DFT results

With DFT-PBE, we obtain for MnP-type VAs (100) (11.7-Å-thick slab) a mean distance to the nearest neighbour of 2.466 Å, a distance between the film's outermost nuclei of 10.92 Å and a shortest distance between two atoms of 2.410 Å.
With DFT-PBEsol, we obtain for the (100) surface of WMoSi4 [C2/m] (15.6 Å film) a mean distance to the nearest neighbour of 2.562 Å, a distance between the film's outermost nuclei of 14.17 Å and a shortest distance between two atoms of 2.515 Å.
With DFT-PBEsol, we obtain for SnGeO4 (001) [P21/c, monoclinic] (4.9-Å-thick slab) a mean distance to the nearest neighbour of 1.850 Å, a distance between the film's outermost nuclei of 4.345 Å and a shortest distance between two atoms of 1.775 Å.
With PBE+D3(BJ), we obtain for a nanosheet of Pt3S2Se4 [C2/m, monoclinic] (2-layer) a mean distance to the nearest neighbour of 2.458 Å, a height between the outermost atoms of 7.620 Å and a mean spacing of the layers of 4.950 Å.
With DFT-PBE, we obtain for Ta3Ge5Si (001) [C2, monoclinic] (13.5-Å-thick slab) a mean distance to the nearest neighbour of 2.594 Å, a distance between the film's outermost nuclei of 12.14 Å and a shortest distance between two atoms of 2.535 Å.
With DFT-r2SCAN, we obtain for the (001) face of W-Ag compound W2Ag [Fmmm, orthorhombic] (20.8-Å-thick slab) a mean distance to the nearest neighbour of 2.714 Å, a distance between the film's outermost nuclei of 18.81 Å and a shortest distance between two atoms of 2.714 Å.
Calculations on the (001) surface of rock-salt PbSe [Fm-3m] (9.3 Å film) with DFT-r2SCAN yield a mean distance to the nearest neighbour of 2.984 Å, a distance between the film's outermost nuclei of 6.027 Å and a shortest distance between two atoms of 2.955 Å.
Calculations on a nanosheet of SnHfSe3Te [Cm, monoclinic] (1L) with PBE+D3(BJ) yield a mean distance to the nearest neighbour of 2.719 Å, a height between the outermost atoms of 3.458 Å, a lattice constant a of 3.743 Å and a lattice constant b of 6.861 Å.